Calculated properties

Formula  System  Functional  Remark  Mean energy of the second-lowest majority-spin Ta d level in the conduction band (above the valence band edge) [eV]  Bottom of the second-lowest majority-spin Ta d level in the conduction band (above the valence band edge) [eV]  Top of the second-lowest majority-spin Ta d level in the conduction band (above the valence band edge) [eV]  Filling of the second-lowest majority-spin Ta d level in the conduction band [%]  Share on Ta of the second-lowest majority-spin Ta d level in the conduction band [%]
β-phase Ga₂O₃ (C2/m) at a doping level of 3.2×10²¹ cm⁻³ (Ta substituting for 8.33% of the Ga atoms)  periodically repeated neutral dopants, site with 6 O neighbors, r2SCAN lattice constants of the pristine host, no SOC  HSE06 on r2SCAN geometries  not checked against measurements; dopant states pin the Fermi level, so the carrier count is an estimate  6.52  6.48  6.60  0.0  72
heavily doped InGaZnO₄ (R3m) in which 3.1×10²¹ tantalum atoms per cm³ replace 25% of the zinc atoms  crystalline, Ga and Zn in distinct layers, ordered neutral dopants, lattice constants fixed at pristine r2SCAN values, dopant site symmetry m, SOC neglected  LAK on r2SCAN geometries  not checked against measurements; another form is close in energy, and other methods may prefer it; the valence band edge is ill-defined  4.41  3.94  4.78  22  53
InGaZnO4 (R3m) with Ta on 25% of the Ga sites (3.1×10²¹ cm⁻³)  crystal with Ga and Zn in separate layers, periodic array of neutral dopants, at the undoped r2SCAN lattice, no spin-orbit coupling  LAK on r2SCAN geometries  not checked against measurements; dopant states pin the Fermi level, so the carrier count is an estimate  5.01  4.35  5.41  0.0  56